Simulation summary

compound; system; theory; remark; ΔE‡ (from the adsorbed state) [eV]; relative energy of the transition state (zero = separated reactants) [eV]; reverse barrier from the adsorbed products [eV]; overall barrier height, largest energy difference between any state and a later, higher one, counting desorption [eV]
Cl/Si(001)-(2×1) with ε∥ = +1.5%; reaction H(g) + Cl* → HCl(g) (abstraction by a radical) at a surface Si atom, 2.44 nm² slab cell; rev-vdW-DF2//r2SCAN+rVV10; r2SCAN+rVV10 missed its lab check on barriers; 0.12; 0.07; 0.71; 0.14
amorphous SiO2 with 4.1 OH per nm²; reaction O-H* + SiH4 → O-SiH3* + H2 (first ligand exchange), 1.45 nm² cell; RPBE//r2SCAN+rVV10; "r2SCAN+rVV10 missed its lab check on barriers; one patch of a glass that a learned potential made"; 1.53; 1.67; 2.21; 1.67